Calculated properties

Cmce Bi2TeO6 (010)/F-43m beryllium selenide (110) by r²SCAN+rVV10 => work of separation 1.28 J/m², shortest distance across 1.52 Å, interface dipole -1.04 eV
Ti2Ni3Si in P63/mmc by r2SCAN => bulk modulus 198 GPa
Fd-3m SrPd2 (100)/R-3m sodium lutetium sulfide (10-14) by r²SCAN+rVV10 => shortest distance across 2.48 Å, interface dipole 0.709 eV
P6_3/mmc strontium (0001)/I4/mcm pentaniobium trisilicide (100) by r²SCAN+rVV10 => work of separation 2.01 J/m², shortest distance across 3.04 Å, contact potential -1.49 eV
I4/mmm barium peroxide (110) with a P6_3/mmc boron nitride (0001) overlayer by r²SCAN+rVV10 with HSE06 band edges => valence offset (film less substrate) -1.69 eV, conduction offset (film less substrate) -0.0325 eV
P4_2/nmc Nb4O5 (201)/P-3m1 MgAl2C2 (0001) by r²SCAN+rVV10 => shortest distance across 1.77 Å, interface dipole 0.366 eV
I4/mcm pentavanadium trisilicide (100)/P-3m1 BaMg2Sb2 (10-11) stack by r²SCAN+rVV10 with HSE06 band edges (remark: this method failed a lab check: a barrier's change between two metals on one substrate) => electron barrier 0.356 eV, hole barrier 0.810 eV
magnesium bromide/Bi2Te2S heterobilayer by r²SCAN+rVV10 with HSE06 band edges (remark: this method failed a lab check: barrier for holes) => hole barrier from the lower sheet into the upper 2.41 eV
Fm-3m calcium telluride (100) with a Fm-3m sodium fluoride (100) overlayer, lattice match 2 by r²SCAN+rVV10 with HSE06 band edges => valence offset (film less substrate) -5.65 eV, conduction offset (film less substrate) 1.16 eV
P6_322 barium aluminate (10-10)/Fd-3m silicon (111), lattice match 2 by r²SCAN+rVV10 => shortest distance across 1.70 Å
R-3m AgScO2(01-12) on P-3m1 MgI2(01-11), fit 3 by r²SCAN+rVV10 with HSE06 band edges => valence offset (film less substrate) -0.155 eV, conduction offset (film less substrate) -0.772 eV
Pm-3m PdCu3(111) on P63/mmc Ru(0001) by r²SCAN+rVV10 => work of separation 4.40 J/m², shortest distance across 2.64 Å, contact potential -0.303 eV